Calculated properties

When PbS (Fm-3m) is measured, the ionisation energy is 5 eV (photoemission threshold).
Q: What does DFT-r2SCAN give for the (001) surface of galena (lead monosulfide) (9.0 Å thin film)?
A: The ionization potential is 4.59 eV.

Q: What does DFT-PBEsol give for TaW2MoSi8 [P2/m]?
A: The density of states within about 0.4 eV of the Fermi level is 0.236 states/eV per atom.

Q: What does PET-OMat-S (machine-learned potential) give for the neutral point defect v_{N} (next to 1 Ge and 2 Zr) in Zr3Ge3N8 [R3] (relative to the pure elements, supercell of 28 atoms)?
A: The defect formation energy is 2.08 eV.

Q: What does DFT-PBEsol give for Si2CGe [Cm]?
A: The density of states within about 0.4 eV of the Fermi level is 0.188 states/eV per atom.

Task: estimate the DFT (LDA) result for rock-salt YAs [Fm-3m].
Answer: density of states within about 0.4 eV of the Fermi level 0.118 states/eV per atom

Q: What does DFT (LDA) give for the point defect Ga_{Hg} (site 1 of 2) in ordered Mg0.2Hg0.8Te [F222] (1-in-12 replacement) (remark: doubtful: it includes the strain energy of another functional's geometry)?
A: The substitution energy is 0.16 eV.

Q: What does DFT-r2SCAN give for a sheet of In3AlGa2S3Se3 (remark: doubtful: the cell and its end members may not have kept one structure)?
A: The energy of mixing from InGaSSe and InAlSSe as such sheets is -2.764 meV/atom.

Q: What does PET-OMat-S+D3(BJ) (machine-learned potential) give for the neutral point defect Se_{S} (site 4 of 6) in ordered MoS1.5Te0.25Se0.25 [Cm] (relative to the pure elements, supercell of 24 atoms)?
A: The defect formation energy is 0.43 eV.

Task: estimate the DFT-PBE result for the neutral point defect Al_{Ga} in ordered Al0.25Ga0.75As [Pm-3m] (relative to the pure elements, supercell of 32 atoms).
Answer: defect formation energy -0.35 eV

Q: What does DFT-r2SCAN give for the neutral point defect v_{Zr} in Hf2ZrCN2 [Imm2] (simulation box of 30 atoms)?
A: The density of states within about 0.4 eV of the Fermi level is 0.203 states/eV per atom.

Task: estimate the r2SCAN+rVV10 result for TiVCN [P4/mmm] (remark: doubtful: it includes the strain energy of another functional's geometry).
Answer: energy of formation -1.27 eV per atom

Q: What does DFT-r2SCAN give for the neutral point defect C_{i} in BaAl2 [Fd-3m] (simulation box of 24 atoms)?
A: The density of states within about 0.4 eV of the Fermi level is 0.403 states/eV per atom.